{"formula": "bare Al(111) substrate", "case": "ordered monolayer of the thiol C6H6S (R-SH → RS* + ½ H2, R = phenyl), 4.84 molecules per nm², 2 per cell", "xc": "BEEF-vdW on rev-vdW-DF2 geometries", "remark": "not checked against measurements", "Φ_bare [eV]": 4.28}
{"formula": "bare Ir(111) substrate", "case": "ordered monolayer of the amine C8H19N (R-NH2 → RNH2*, R = octyl), 5.24 molecules per nm², 1 per cell", "xc": "BEEF-vdW on rev-vdW-DF2 geometries", "remark": "not checked against measurements", "Φ_bare [eV]": 5.72}
{"formula": "bare RuO2(110)", "case": "ordered monolayer of the thiol C6H6S (R-SH → RS* + H*, R = phenyl, H* on a surface anion), 3.4 molecules per nm², 2 per cell", "xc": "rev-vdW-DF2", "remark": "not checked against measurements; r2SCAN+rVV10's magnetism here may be an artefact", "Φ_bare [eV]": 5.68}